First-principles data

At the DD-r²SCANH with spin-orbit coupling level, GaSe2 (P-1) shows a calculated band gap of 1.62 eV.